Computed values

With hybrid DFT (HSE06), we obtain for a neutral Zn-on-Hg antisite defect (ZnHg) in ordered Hg0.4Zn0.6Se (Cm, No. 8) (supercell size: 30 atoms) a mean outward shift of the defect site's first shell of neighbours of -0.155 Å and a largest shift of a host atom of 0.171 Å.
With DFT (r2SCAN), we obtain for a neutral As-on-In antisite in InGa3P3As (R3m) (32-atom cell) a mean outward shift of the defect site's first shell of neighbours of 0.029 Å and a largest shift of a host atom of 0.169 Å.
With DFT (r2SCAN), we obtain for a neutral vacancy on the Ge sublattice (VGe) (next to 3 Ge and 1 Si) in ordered Sn0.125Ge0.625Si0.25 (Pmm2, No. 25) (supercell size: 32 atoms) a mean outward shift of the defect site's first shell of neighbours of -0.252 Å and a largest shift of a host atom of 0.378 Å.
Calculations on a neutral vacancy on the Te sublattice (VTe) (site 2 of 3) in Hf1 Se3 Te3 Zr2 (P3m1, No. 156) (supercell size: 36 atoms) with r2SCAN+D3(BJ) yield a mean outward shift of the defect site's first shell of neighbours of 0.011 Å and a largest shift of a host atom of 0.028 Å.
With DFT (r2SCAN), we obtain for a neutral vacancy on the Zr sublattice (VZr) (site 5 of 5) in Al3 Hf1 Zr12 (P4/mmm, No. 123) (supercell size: 32 atoms) a mean outward shift of the defect site's first shell of neighbours of -0.012 Å and a largest shift of a host atom of 0.056 Å.
With DFT (r2SCAN), we obtain for a neutral vacancy on the As sublattice (VAs) (site 2 of 4) in ordered Ga0.625Al0.375As0.5Sb0.5 (Cm, No. 8) (supercell size: 32 atoms) a mean outward shift of the defect site's first shell of neighbours of -0.207 Å and a largest shift of a host atom of 0.932 Å.
Calculations on a neutral Sn-on-Te antisite defect (SnTe) (site 1 of 4) in Pb2 Se1 Sn1 Te2 (P1, No. 1) (supercell size: 24 atoms) with DFT (PBEsol) yield a mean outward shift of the defect site's first shell of neighbours of -0.098 Å and a largest shift of a host atom of 0.203 Å.
With DFT (PBEsol), we obtain for a neutral B vacancy (4-fold site) in EuB3O6 (C2/c) (40-atom cell) a mean outward shift of the defect site's first shell of neighbours of 0.265 Å and a largest shift of a host atom of 0.490 Å.
Calculations on a neutral Ga-on-Al antisite defect (GaAl) in Al1 As3 Ga2 (P2_1, No. 4) (supercell size: 72 atoms) with DFT (r2SCAN) yield a mean outward shift of the defect site's first shell of neighbours of 0.000 Å and a largest shift of a host atom of 0.003 Å.
Calculations on a neutral vacancy on the Rh sublattice (VRh) in Ca2 P1 Rh3 (R-3m, No. 166) (supercell size: 24 atoms) with DFT (r2SCAN) yield a mean outward shift of the defect site's first shell of neighbours of 0.010 Å and a largest shift of a host atom of 0.147 Å.
Calculations on a neutral Nb-on-Ta antisite defect (NbTa) in ordered Ta0.5Nb0.5C (P4/nmm, No. 129) (supercell size: 32 atoms) with DFT (r2SCAN) yield a mean outward shift of the defect site's first shell of neighbours of 0.015 Å and a largest shift of a host atom of 0.017 Å.
With DFT (r2SCAN), we obtain for a neutral vacancy on the As sublattice (VAs) (site 5 of 5) in As5 Ga7 P2 (Cm, No. 8) (supercell size: 28 atoms) a mean outward shift of the defect site's first shell of neighbours of -0.191 Å and a largest shift of a host atom of 0.512 Å.
With DFT (PBEsol), we obtain for a neutral Ru-on-Ca antisite defect (RuCa) in Ca6 O8 Ru1 (I4/mmm, No. 139) (supercell size: 30 atoms) a mean outward shift of the defect site's first shell of neighbours of -0.146 Å and a largest shift of a host atom of 0.192 Å.
With DFT (r2SCAN), we obtain for a neutral vacancy on the P sublattice (VP) (site 2 of 4) in Al5 As2 In1 P4 (Pm, No. 6) (supercell size: 24 atoms) a mean outward shift of the defect site's first shell of neighbours of -0.105 Å and a largest shift of a host atom of 0.445 Å.
With DFT (r2SCAN), we obtain for a neutral W vacancy in WSi5C6 (Pmm2) (48-atom cell) a mean outward shift of the defect site's first shell of neighbours of 0.095 Å and a largest shift of a host atom of 0.235 Å.
With DFT (r2SCAN), we obtain for a neutral Sc vacancy in ScTiIr (P31m) (27-atom cell) a mean outward shift of the defect site's first shell of neighbours of -0.004 Å and a largest shift of a host atom of 0.441 Å.
With DFT (r2SCAN), we obtain for a neutral Ir-on-Sn antisite defect (IrSn) in Ir4 Sn4 Sr3 (I-42m, No. 121) (supercell size: 33 atoms) a mean outward shift of the defect site's first shell of neighbours of -0.094 Å and a largest shift of a host atom of 0.207 Å.
Calculations on a neutral vacancy on the Ru sublattice (VRu) in Fe1 P4 Ru1 (P2/m, No. 10) (supercell size: 24 atoms) with DFT (r2SCAN) yield a mean outward shift of the defect site's first shell of neighbours of -0.085 Å and a largest shift of a host atom of 0.231 Å.
With DFT (r2SCAN), we obtain for a neutral In vacancy in Rb2LiInF6 (Fm-3m) (40-atom cell) a mean outward shift of the defect site's first shell of neighbours of 0.211 Å and a largest shift of a host atom of 0.211 Å.
With DFT (r2SCAN), we obtain for a neutral Fe vacancy (site 3 of 3) in Fe5Pt3 (Cmmm) (32-atom cell) a mean outward shift of the defect site's first shell of neighbours of -0.040 Å and a largest shift of a host atom of 0.125 Å.
With DFT (r2SCAN), we obtain for a neutral Sn vacancy in SnGe2C (P-6m2) (32-atom cell) (remark: doubtful: the result may have an error that comes from the set-up or the analysis) a mean outward shift of the defect site's first shell of neighbours of 0.261 Å.
Calculations on a neutral Hg vacancy in Pd5HgP (P4/mmm) (28-atom cell) with DFT (r2SCAN) yield a mean outward shift of the defect site's first shell of neighbours of -0.042 Å and a largest shift of a host atom of 0.113 Å.
Calculations on a neutral Ni vacancy in Ti2PtNiGe2 (P-4m2) (24-atom cell) with DFT (r2SCAN) yield a mean outward shift of the defect site's first shell of neighbours of -0.068 Å and a largest shift of a host atom of 0.158 Å.
With r2SCAN+rVV10, we obtain for a neutral Ga-on-P antisite defect (GaP) (next to 3 B) in B3 Ga1 N2 P2 (Cm, No. 8) (supercell size: 32 atoms) a mean outward shift of the defect site's first shell of neighbours of 0.127 Å and a largest shift of a host atom of 0.206 Å.